With DFT (r2SCAN), we obtain for an O atom (bonded to 1 In, 2 Ga and 1 Zn; to 1 In and 2 Ga without the defect; 2.64 Å from the defect) at interstitial H (charge -1; as H on metal; nearest metals Ga at 1.7 Å, Zn at 1.7 Å, Ga at 2.5 Å, In at 3.5 Å and In at 3.6 Å) in amorphous 2:3:1 indium-gallium-zinc oxide (remark: such values missed their lab check; a learned potential made the glass; usually not the lowest form at this charge; includes a lasting rearrangement of the glass; the sign means little, as η is near 1) a quadrupole coupling C_Q of ¹⁷O of 1.77 MHz and a field-gradient asymmetry η of 0.95.